Simulation summary

a hydrogen-like model (on r²SCAN+rVV10's band mass) run on CaCdO2 (Fd-3m), F on O's site (remark: a hydrogen-like estimate) finished: HSE06 fluorine donor ionization energy = 0.02 eV, deepest defect energy level above the VBM or below the CBM, whichever is closer (DFT-HSE06) = 0.02 eV
the study of a defect in HSE06 (with r²SCAN's lattice and size correction) run on monoclinic MgZnSi2N4 (P2_1, no. 4), F-on-N substitution finished: HSE06 fluorine donor ionization energy = 2.10 eV, HSE06 defect acceptor level above the VBM = 4.87 eV, deepest defect energy level above the VBM or below the CBM, whichever is closer (DFT-HSE06) = 2.10 eV